Computed values

Formula	Symmetry	System	Method	Remark	Result
Sn2Ge5C	R3m	-	PBEsol	without LO-TO splitting	highest optical phonon frequency at Γ 510 cm^-1
LuNbN2	P63/mmc	-	PBEsol	-	formation enthalpy -1.70 eV/atom
Cs2SrF4	I4/mmm	-	MS1	-	average electron effective mass 0.50 m_e
rhombohedral ordered Mg$_{0.2}$Cd$_{0.6}$Zn$_{0.2}$Te	R3m	-	SOGGA	-	theoretical smallest valence-to-conduction band gap at the same k-point 0.895 eV
Mo2Ir	P-6m2	-	PET-OMat-S (machine-learned potential)	-	formation enthalpy 0.01 eV/atom
tetragonal Zn$_2$AgZr$_3$	P4/mmm	-	MACE-MPA-0 (machine-learned potential)	-	formation enthalpy -0.18 eV/atom
rhombohedral Au$_2$LaRbBr$_6$	R3	-	AM05	doubtful: the gap is so narrow that the bands may be crossed or inverted	theoretical smallest valence-to-conduction band gap at the same k-point 0.055 eV
Zn3SnS4	I-42m	-	HSE06	-	cell volume per atom 22.9 Å³/atom
tetragonal Y$_2$La$_3$Mg	P4/mmm	under uniaxial strain of +0.75% in the [110] direction	r2SCAN	doubtful: it relaxed to a cell whose proportions differ from the given one's by over 8%	cell volume per atom 34.4 Å³/atom
tetragonal Ga$_2$AuAgZr$_8$	P422	-	LDA	-	DOS near E$_F$ (about ±0.4 eV) 1.209 states/eV per atom
tetragonal ZrCdAg$_2$S$_4$	I$\bar{4}$2m	-	PBEsol	-	cell volume per atom 23.6 Å³/atom
Be2SSe	I-42d	-0.8% uniaxial strain along [100]	r2SCAN	without LO-TO splitting	highest optical phonon frequency at Γ 637 cm^-1